Task: estimate the r2SCAN meta-GGA result for a neutral Ta vacancy (V$_{\mathrm{Ta}}$) in tetragonal RuWTaTi [P4mm] (32-atom supercell).
Answer: average outward displacement of the defect's nearest neighbors -0.031 Å and largest displacement of a host atom 0.111 Å

Task: estimate the SCAN result for O-site As (As$_{\mathrm{O}}$) in cubic CdO [Fm$\bar{3}$m] (dopant: As, 12.5%).
Answer: electronic density of states near the Fermi level (within about 0.4 eV) 0.278 states/eV per atom